DFT results

compound  symmetry  system  theory  result
SnMnO₄  I4₁md  -  r²SCAN+U  single-crystal elastic constant C11 444 GPa; single-crystal elastic constant C12 21.6 GPa; single-crystal elastic constant C13 147 GPa; single-crystal elastic constant C33 464 GPa; single-crystal elastic constant C44 120 GPa; single-crystal elastic constant C66 30.4 GPa
Hg₂Y  P6/mmm  -  DFT-r2SCAN  hyperbolic window width 0.00 eV; average interband ε₂ between 800 and 2500 nm 21
ZnAu₂Ag₂  Cmc2₁  -  DFT-r2SCAN  ρλ along the worst axis 14.7 ×10⁻¹⁶ Ω m²
Cu₂Pd₈Ni  C2/m  -  DFT-r2SCAN  shortest Pd–Cu bond length 2.64 Å; shortest Ni–Pd bond length 2.68 Å; shortest Pd–Pd distance 2.68 Å
Fe₆Hf₅Sc  Immm  -  DFT-r2SCAN  n(Sc 3d) per atom summed over filled states 1.9; occupied Sc 3d band center relative to the Fermi level -1.88 eV; n(Hf 5d) per atom summed over filled states 3.2; occupied Hf 5d band center relative to the Fermi level -2.33 eV; n(Fe 3d) per atom summed over filled states 7.0; occupied Fe 3d band center relative to the Fermi level -1.50 eV
TlAgBeF4  P21/m  -  DFT-r2SCAN  formation energy -2.4 eV/atom
K₂Ti₄O₉ (potassium tetratitanate)  C2/m  -  DFT-r2SCAN  n(K 3p) per atom summed over filled states 6.0; occupied K 3p band center relative to the valence band maximum -11.38 eV; n(Ti 3d) per atom summed over filled states 2.0; occupied Ti 3d band center relative to the valence band maximum -2.65 eV; n(O 2p) per atom summed over filled states 4.9; occupied O 2p band center relative to the valence band maximum -1.88 eV
La₂IBr₅  Pm  -  r²SCAN+rVV10  n(La 5d) per atom summed over filled states 1.6; n(La 4f) per atom summed over filled states 0.2; occupied La 4f band center relative to the valence band maximum -1.36 eV; n(I 5p) per atom summed over filled states 5.3; occupied I 5p band center relative to the valence band maximum -1.09 eV; n(Br 4p) per atom summed over filled states 5.4
Sn₃Zn₄MgBa₂  P4̄m2  Mössbauer hyperfine parameters of 119Sn  DFT-r2SCAN  mean isomer shift δ with respect to CaSnO₃ or SnO₂ 1.88 mm/s
RhCoFe  I4mm  -  DFT-r2SCAN  λ_dip (reflectance) 460 nm; R at the reflectance dip 55 %
PdIr₄La₂As₃  P4̄m2  -  DFT-r2SCAN  single-crystal elastic constant C11 228 GPa; single-crystal elastic constant C12 123 GPa; single-crystal elastic constant C13 142 GPa; single-crystal elastic constant C33 254 GPa; single-crystal elastic constant C44 62.9 GPa; single-crystal elastic constant C66 63.0 GPa
Ir₄NbCa₂Ge₃  P4̄m2  -  DFT-r2SCAN  mean Bader atomic volume of calcium 13.0 Å^3; mean Bader atomic volume of niobium 14.8 Å^3; mean Bader atomic volume of iridium 23.8 Å^3; mean Bader atomic volume of germanium 15.8 Å^3
ZrAg₂F₆  C2/c  -  DFT-r2SCAN  m_h* at 4° from [101] 4.8 m_0; hole effective mass along the b axis 6.6 m_0
3R-calcium digermanide  R3̄m  -  DFT-r2SCAN  colour parameter L* 74; CIE a* 0.00; yellowness (b*) -6; CIELAB chroma C* 6
AlCa₁₁As₉  Iba2  -  DFT-r2SCAN  EFG tensor eigenvalue V_zz for Al -0.92 ×10²¹ V/m²; asymmetry parameter of the electric field gradient at Al 0.78; magnitude of C_Q(Al) 3.25 MHz; highest pure quadrupole resonance frequency of aluminum 0.891 MHz
RaSeF₆  R3̄m  -  DFT-r2SCAN  formation energy -2.7 eV/atom
CuLa₂Ca  Cmcm  -  DFT-r2SCAN  interband contribution to ε_2 at 0.5 eV 62; interband contribution to ε_2 at 0.75 eV 49; interband contribution to ε_2 at 1 eV 37; interband contribution to ε_2 at 1.25 eV 31; interband contribution to ε_2 at 1.5 eV 27; interband contribution to ε_2 at 2 eV 19
Al₃ZnY₄  P4/mmm  -  DFT-r2SCAN  interband contribution to ε_2 at 0.5 eV 14; interband contribution to ε_2 at 0.75 eV 11; interband contribution to ε_2 at 1 eV 14; interband contribution to ε_2 at 1.25 eV 25; interband contribution to ε_2 at 1.5 eV 36; interband contribution to ε_2 at 2 eV 30
PbGeTe2  R-3m  -  r²SCAN shifted to the HSE06 gap with spin–orbit coupling  static index of refraction (electronic only) 7.02; ε_∞ 49.3; index of refraction n for 589 nm light 4.07; Δn(λ → ∞) 0.564; Δn at 589 nm 0.001; E_onset (direct absorption, α = 1/μm) 0.33 eV
Sn₄PdIr₃  P2/m  -  DFT-r2SCAN  average partial charge on iridium by Bader partitioning -0.96 e; average partial charge on palladium by Bader partitioning -0.54 e; average partial charge on tin by Bader partitioning 0.86 e
Zn₂CuCa₂As₃  P6₃/mmc  -  r²SCAN shifted to the HSE06 gap  static index of refraction (electronic only) 3.25; ε_∞ 10.5; index of refraction n for 589 nm light 3.87; Δn(λ → ∞) 0.143; Δn at 589 nm 0.265; E_onset (direct absorption, α = 1/μm) 1.89 eV
GaVTa  Imma  -  DFT-r2SCAN  rigidity modulus 111 GPa; Young's modulus 276 GPa; Poisson ratio (ν) 0.24; crystal density 11 g/cc; B 177 GPa; elastic anisotropy (universal index) 0.23
SnTl₆Cl₈  R3̄  -  r²SCAN+rVV10  shortest Sn–Cl bond length 2.82 Å; shortest Tl–Cl bond length 3.10 Å
PaTh₃Se₄  I4/mmm  -  r²SCAN+rVV10  calculated VBM–CBM gap 0.0 eV
Lu5Ir2  C2/c  -  DFT-r2SCAN  absorption cross section per particle volume (C_abs/V) for a small sphere immersed in water, 400 to 700 nm 16 μm²/μm³; absorption cross section per particle volume (C_abs/V) for a small sphere immersed in water, 700 to 1350 nm 7.2 μm²/μm³
Mo₂OF₈  C2/m  -  DFT-HSE06  largest sphere-integrated Mo moment magnitude 0.52 μ_B; largest sphere-integrated O moment magnitude 0.21 μ_B
LaKFr₂F₆  Fm3̄m  -  DFT-r2SCAN  average partial charge on francium by Bader partitioning 0.93 e; average partial charge on potassium by Bader partitioning 0.89 e; average partial charge on lanthanum by Bader partitioning 2.29 e; average partial charge on fluorine by Bader partitioning -0.84 e
InMgLa  P6̄2m  -  DFT-r2SCAN  interband contribution to ε_2 at 3 eV 8.7; interband contribution to ε_2 at 5 eV 5.8
C₅H₉LiO₂  P2₁/c  -  r²SCAN+rVV10  formation energy -0.6 eV/atom
Li3BiZn2O6  C2/m  -  DFT-r2SCAN  V/N 10 A^3/atom
Fe₂LaGeP  I4mm  -  DFT-r2SCAN  n(Ge 4s) per atom summed over filled states 1.4; occupied Ge 4s band center relative to the Fermi level -9.07 eV; n(Ge 4p) per atom summed over filled states 3.1; occupied Ge 4p band center relative to the Fermi level -3.00 eV; n(P 3p) per atom summed over filled states 3.8; occupied P 3p band center relative to the Fermi level -4.29 eV
Li₂Fr₃F₅  Fmm2  -  r²SCAN shifted to the HSE06 gap  E_onset (direct absorption, α = 1/μm) 7.26 eV; calculated absorption onset relative to the band gap 0.46 eV; E_onset (direct absorption, α = 10/μm) 8.55 eV; α_dir(589 nm) 0.00 per μm; theoretical maximum power conversion efficiency of a 0.5 μm thick solar cell from direct absorption 0.0 %